{"formula": "reaction Pt(CH3)(Cp)* → Pt(Cp)* + CH3* on Pt(111)", "xc": "rev-vdW-DF2", "platinum-carbon distance in the activated complex (bond being broken) [Å]": 2.16, "ν_imag of the transition state (magnitude, slab frozen) [1/cm]": 233, "q_ads(TS), net Bader charge [e]": 0.12, "zero-point energy correction to the forward activation energy [eV]": -0.07}
{"formula": "the reaction PtCl2(CO)2* → PtCl2(CO)* + CO* on Si-terminated PtSi(011) (axes b < a < c) precovered with 5.7 Cl per nm²", "case": "1.58 nm² cell", "xc": "rev-vdW-DF2", "remark": "the saddle has no imaginary mode on a rigid slab; the surface itself rearranges; the layer rearranges into a higher form than its reference, and a lower one may exist", "platinum-carbon distance in the activated complex (bond being broken) [Å]": 2.81, "q_ads(TS), net Bader charge [e]": -1.40, "zero-point energy correction to the forward activation energy [eV]": -0.05}